Task: estimate the r2SCAN+rVV10 result for F-43m ZnTe(110) on Pnma BaCeO3(001).
Answer: work of separation W_sep 1.09 J m⁻², smallest cross-interface atomic separation 1.93 angstrom and interfacial dipole energy 1.59 eV

Q: What does r2SCAN+rVV10 with HSE06 band edges give for cubic YB6 (110)/tetragonal CuInS2 (110) (remark: this method failed a lab check: a barrier's change between two metals on one substrate)?
A: The barrier height Φ_Bn is 0.235 eV and the barrier height Φ_Bp is 0.953 eV.